r2SCAN run on Cr₂SbS₂ in P2₁/m finished: magnetic moment per atom = 0.00 μB per atom
r2SCAN run on Nd₂PdGa₁₂ in P4/nbm finished: ⟨V_Bader⟩(Nd) = 21.1 Å3, ⟨V_Bader⟩(Pd) = 19.5 Å3, ⟨V_Bader⟩(Ga) = 18.6 Å3
r2SCAN run on Co₆Ge₂P in P6̄2m finished: electric field gradient Vzz at Ge = 6.63 ×10²¹ V/m², Ge quadrupolar asymmetry parameter ηQ = 0.23, abs(CQ) for Ge = 31.4 MHz, highest Ge NQR frequency = 5.21 MHz, electric field gradient Vzz at P = -2.32 ×10²¹ V/m², P quadrupolar asymmetry parameter ηQ = 0.10
r²SCAN+rVV10 shifted to the HSE06 gap run on K₄PtP₂S₈ in P1̄ finished: long-wavelength refractive index = 2.07, ε∞ = 4.28, refractive index n (λ = 589 nm) = 2.14, long-wavelength refractive-index anisotropy = 0.207, birefringence at 589 nm = 0.242, Vd = 19
r2SCAN run on Li₂PbMgCl₆ in R3 finished: electric field gradient Vzz at Pb = 4.76 ×10²¹ V/m², Pb quadrupolar asymmetry parameter ηQ = 0.00, electric field gradient Vzz at Mg = 0.055 ×10²¹ V/m², Mg quadrupolar asymmetry parameter ηQ = 0.00, abs(CQ) for Mg = 0.265 MHz, highest Mg NQR frequency = 0.080 MHz
r²SCAN+rVV10 shifted to the HSE06 gap run on Ba₃AlSb₃ in Cmce finished: long-wavelength refractive index = 3.08, ε∞ = 9.51, refractive index n (λ = 589 nm) = 3.53, long-wavelength refractive-index anisotropy = 0.142, birefringence at 589 nm = 0.033, absorption threshold for vertical transitions at α = 1 μm⁻¹ = 1.20 eV
r²SCAN shifted to the HSE06 gap run on β-dipotassium carbonate finished: absorption threshold for vertical transitions at α = 1 μm⁻¹ = 7.23 eV, calculated absorption onset relative to the band gap = 1.44 eV, absorption threshold for vertical transitions at α = 10 μm⁻¹ = 8.37 eV, α at 589 nm (direct transitions only) = 0.00 per μm, theoretical maximum power conversion efficiency of a 0.5 μm thick solar cell from direct absorption = 0.0 %
r2SCAN run on Ni3Cu2Zn2 in C2/m finished: occupation n_3d per Ni atom = 9.0, Ni 3d-band center vs. EF (occupied states) = -1.76 eV, occupation n_3d per Cu atom = 9.8, Cu 3d-band center vs. EF (occupied states) = -3.23 eV, occupation n_3d per Zn atom = 10, Zn 3d-band center vs. EF (occupied states) = -7.57 eV
r2SCAN run on KRaBiTeO6 in P4/nmm finished: mean Bader charge on potassium atoms = 0.86 e, mean Bader charge on radium atoms = 1.64 e, mean Bader charge on bismuth atoms = 2.07 e, mean Bader charge on tellurium atoms = 3.37 e, mean Bader charge on oxygen atoms = -1.32 e
r2SCAN run on YNi₃Si₂ in P6/mmm finished: logarithmic volume derivative of the magnetic moment = 1.44, inverse volume compressibility = 162 GPa
r2SCAN run on Ta₄VRu₃ in P4/mmm finished: L* value = 81, a* coordinate in CIELAB color space = 2, b* = 1, metric chroma C*ab = 2
r²SCAN+rVV10 run on Cs2Hg3Ti2S8 in P-1 finished: abs(CQ) for Ti = 7.54 MHz, highest Ti NQR frequency = 1.52 MHz